Computed values

[HSEsol] Mg3Y2 (space group P4/mmm), (110) surface, 7.9 Å film: average DOS within approximately ±0.2 eV of the Fermi level = 0.802 states/eV per atom
[r2SCAN+rVV10] NbIr (space group P4/mmm): average DOS within approximately ±0.4 eV of the Fermi level = 0.773 states/eV per atom
[DFT-r2SCAN] Ba₂ScO₄ (space group I4/mmm): formation energy per atom = -3.0 eV atom⁻¹
[rVV10] W2N3 (space group P63/mmc), As substituting for N (3-fold site), 1 in 24: average DOS within approximately ±0.4 eV of the Fermi level = 0.359 states/eV per atom
[optB88-vdW] Ca₅Pd₂ (space group P-1): average DOS within approximately ±0.4 eV of the Fermi level = 0.608 states/eV per atom
[DFT-r2SCAN] MnPt₃(0001) surface (space group P6₃/mmc), 6.7 Å thin film: ⟨dNN⟩ = 2.735 angstrom, vertical distance between the film's topmost and bottommost nuclei = 4.661 angstrom, minimum distance between any two atoms = 2.714 angstrom
[r2SCAN0] chalcopyrite ZnGeN₂, neutral Oᵢ, 32-site supercell: calculated largest energy gap near the Fermi level = 3.778 eV, calculated E_LUMO − E_HOMO = 3.778 eV [experiment: ZnGeN2 (Pna21): band gap = 3.4 eV (vapor-liquid-solid grown, photoluminescence)]
[PET-OMat-S (machine-learned potential)] hexagonal Pd₂Ge (space group P-62m): elastic modulus C44 = 73.52 GPa, Poisson's ratio from the Hill-averaged bulk and shear moduli = 0.390, isotropic aggregate VP = 4.367 km/s, polycrystalline shear wave velocity = 1.854 km/s, Debye temperature derived from elastic moduli = 250.7 K
[AM05] Zr₂AuAl₂ (space group P4/mbm), Pt_Au, substituted fraction x = 1/8: average DOS within approximately ±0.4 eV of the Fermi level = 0.444 states/eV per atom
[DFT-PBEsol] KFeTi₂O₆ (space group C2/c), F_O (site 3 of 3), substituted fraction x = 1/24 (remark: not the ground state): ΔE_sub = -0.6 eV
[DFT-r2SCAN] Ta₃Mo₂Rh(010) surface (space group Cmmm), 13.4 Å thin film: surface energy γ = 3.4 J/m2
[PET-MAD-S 1.6 (machine-learned potential)] Y₂Sc₃AlN₆ (space group Pm), neutral Vac_N (site 3 of 6), 24 atoms per supercell, pure elements as reference: defect formation energy = 4.3 eV
[r2SCAN+rVV10] Cs₃MnH₅ (space group I4/mcm), K_Cs (8-fold site), substituted fraction x = 1/12: ΔE_sub = 0.2 eV
[r2SCAN+SOC] HfZn₃Ga₃ (space group R-3m): average DOS within approximately ±0.4 eV of the Fermi level = 0.259 states/eV per atom
[DFT-PBEsol] Cs2NaMnH6 (space group P-3m1), (11-20) surface, 6.2 Å film: surface energy γ = 0.2 J/m2
[DFT-r2SCAN] stannite-type Cu₂CdGeTe₄, Bi_Te, 12.5% Bi-doped: unit-cell edge length a = 6.170 angstrom, lattice parameter c = 12.14 angstrom, average distance from the dopant site to its 4 nearest neighbors = 2.705 angstrom, change in cell volume per atom = 0.780 %
[r2SCAN-L] beta-Y2Si2O7 (space group C2/m), Ag substituting for Y, 1 in 6: total spin moment per cell = 2 μ_B, highest spin moment of any atom = 0.723 μ_B
[rev-vdW-DF2] CaPt₂GaSi(100) surface (space group P4/nmm), 4.1 Å thin film: E_vac − EF = 3.9 eV
[DFT-HSE06] AgInBi (space group Immm): average DOS within approximately ±0.2 eV of the Fermi level = 0.370 states/eV per atom
[DFT-HSE06] TiMo₆Co (space group C2/m), neutral Vac_Mo (next to 2 Co, 10 Mo and 2 Ti), 24-site supercell: average DOS within approximately ±0.4 eV of the Fermi level = 0.615 states/eV per atom, spin polarization near the Fermi level = 8.99 %, total spin moment per cell = 6.538 μ_B, highest spin moment of any atom = 2.110 μ_B
[HSE12] BaGaAlTe4 (space group P4/nbm), (100) surface, 16.8 Å film: calculated bandgap = 2.3 eV
[DFT-r2SCAN] Sr₂YRh₄Sb₃ (space group P-4m2), neutral Vac_Sr, 30 atoms per supercell, pure elements as reference: defect formation energy = 3.1 eV
[DFT-r2SCAN] Hf₂O, film, in (001) orientation,, approximately 8 Å thick: calculated bandgap = 0.0 eV
[TASK] Cs₂LiFeCl₆, film, in (110) orientation,, thickness ≈ 14 Å, I substituted for the outermost Cl: total magnetic moment per atom = 0.5 μB/atom